DFT results

1. ferroelectric orthorhombic hafnium(IV) oxide, ($\mathrm{C_{O}}$–$\mathrm{F_{O}}$) defect complex, charge 0, spin 1/2, on the O site with 3 Hf at a mean 2.10 Å and the O site with 4 Hf at a mean 2.18 Å, about C1 symmetry, nucleus: F with 3 Hf at 2.19 to 2.29 Å and 1 O at 2.44 Å, part of the defect, 2.79 Å from the atom with the most spin: HSE06 (remark: this charge is never the stable one; the electron may be partly the host's own; in a test radical the isotropic part was over 25% off the all-electron value) isotropic ¹⁹F hyperfine coupling a -5.81 MHz, axial ¹⁹F hyperfine coupling b (A∥ = a + 2b) 3.00 MHz